First-principles data

rev-vdW-DF2 predicts that the elementary step SiH4* → SiH3* + H* on NiSi2(111) (Si termination) with PF3 pre-adsorbed at 1.7 per nm² (1.15 nm² surface supercell) (remark: this method missed its lab check on clean surfaces' barriers; an adsorbed state may be short-lived) has a reverse barrier referenced to the products adsorbed separately of 1.53 eV.